Compound	Symmetry	System	Theory	Remark	Result
thallium mercury selenide (Tl2HgSe2)	No. 14	-	GW (G0W0@r2SCAN)	-	computed maximum bandgap in the neighbourhood of the Fermi energy 1.097 eV; computed energy gap between occupied and unoccupied states 1.097 eV
rubidium yttrium scandium sulfide (Rb2YScS4)	No. 164	(11-20) face, thickness t = 9.8 Å	BEEF-vdW	doubtful: it includes the strain energy of another functional's geometry	surface energy σ 0.56 J/m2